Simulation summary

formula  case  method  remark  vertical ionization energy [eV]  adiabatic ionisation potential (AIP) [eV]  adiabatic EA [eV]  vertical detachment energy (VDE) of the anion [eV]
gaseous ZrCl2(OMe)2  name: dichlorodimethoxozirconium  PBE0-D3(BJ)//ωB97X-D3(BJ)  not checked against measurements  10.23  9.81  0.44  1.69